Calculated properties

Formula & Space group & Case & Functional & Remark & Result \\
\hline
rhombohedral MgHgS2 (magnesium mercury sulfide) & R-3m & (0001) biaxial strain, ε = -0.5% & DFT (PBEsol) & - & frequency of the lowest Γ-point optical mode (negative values denote imaginary frequencies) 82.72 cm⁻¹; relative permittivity εr (electronic contribution, averaged over directions) 6.085; orientationally averaged refractive index in the long-wavelength limit 2.467; optical birefringence (extraordinary minus ordinary) 0.916 \\
rhombohedral Pb3Sn2Se2Te3 & R3m & - & r2SCAN meta-GGA & - & volume 31.6 Å³ per atom \\
trigonal Al2BP2As & P3m1 & (10-10) biaxial strain, ε = -1.5% & HSEsol & - & calculated Eg (direct) 1.968 eV \\
monoclinic AuCdGaTe3 (gold cadmium gallium telluride) & Cm & - & DFT (PBEsol) & - & enthalpy of formation -0.23 eV/atom \\
FeNi2Te4 & C2/m & at 5 GPa & r2SCAN meta-GGA & doubtful: the average over energy may be far from the value at the Fermi level itself, and can even change the other way & DOS near EF (about ±0.2 eV) 0.699 states/eV per atom \\
orthorhombic Y2ScInN4 (yttrium scandium indium nitride) & Cmmm & - & TASK & - & direction-averaged hole mass mh (harmonic mean) 0.451 mₑ \\
orthorhombic Au-Sn compound AuSn2 & Pnnm & (010) biaxial strain, ε∥ = +4.5%, ε⊥ = 0 & PET-OMat-S (machine-learned potential) & doubtful: it relaxed to a cell whose proportions differ from the given one's by over 8% & frequency of the lowest Γ-point optical mode (negative values denote imaginary frequencies) 31.84 cm⁻¹ \\
NaBaTa2O6 & P4/mmm & - & SevenNet-0 (machine-learned potential) & - & volume 13.4 Å³ per atom \\